Computed values

V3N2 (0001) surface [R-3c], thickness t = 4.7 Å; r²SCAN; work function 5.25 eV
ZrTiAs (1 0 0) surface [I4/mmm], thickness t = 5.6 Å; LDA; work function 3.97 eV
BaPt3 (10-10) surface [R-3m], thickness t = 3.9 Å; HSE06; work function 2.94 eV
CaMgIn [P-62m], (10-10) surface, 20.7 Å film; PBEsol; work function 3.19 eV
pyrite-type GeN2 (1 1 0) surface, thickness t = 5.0 Å; HSE06; work function 5.00 eV
InAu2Sb (11-20) surface [R-3m], thickness t = 10.4 Å; r²SCAN (remark: doubtful: the cell's symmetry or starting geometry may have kept it from a lower structure); work function 4.54 eV
Mg3In2Ga, (010) slab, ~14 Å thick ({110} of the parent tetragonal lattice); r²SCAN; work function 3.86 eV
Sc3As2S, (10-10) film, about 10 Å thick ({211} on the underlying cubic axes), with In for the outermost Sc; PBEsol; work function 4.66 eV